Calculated properties

amorphous MoO3 slab with a surface OH density of 4.1 per nm², modeling the native oxide on molybdenum, tricarbonyl(cycloheptatriene)molybdenum adsorbed, lateral cell area 1.46 nm², under 10 Pa of gas; transition-state theory on HSE06-D3(BJ)//r2SCAN+rVV10 (remark: not checked against measurements; an electron probably moves on adsorption; one patch of a glass that a learned potential made); log10 θ_mol,eq (fractional, non-reactive) at 250 °C: -5.3